Simulation summary

| Crystal | Symmetry | Functional | Result |
|---|---|---|---|
| AgFeGe2O6 | C2/c | HSE06 | sizes of the largest moments within atomic spheres (Fe) 4.02 μB; sizes of the largest moments within atomic spheres (O) 0.11 μB |
| Cl6 Rb1 Ti1 Tl2 | P-1 | HSE06 | sizes of the largest moments within atomic spheres (Ti) 0.82 μB |
| Cs2 F6 K1 Mn1 | I4/mmm | HSE06 | sizes of the largest moments within atomic spheres (Mn) 3.31 μB |
| FrCoF6 | P-1 | HSE06 | sizes of the largest moments within atomic spheres (Co) 1.68 μB |